Simulation summary

Q: What does DFT (r2SCAN) give for PtGaSi2 (R-3m)?
A: The density ρ is 7.46 g cm⁻³, the cohesive energy of the solid is 4.83 eV per atom and the density of states at the Fermi level is 0.314 per eV per atom.

Task: estimate the r²SCAN+U result for AgAuCuF11Rb4 (P4_2/mmc).
Answer: E_form -2.18 eV per atom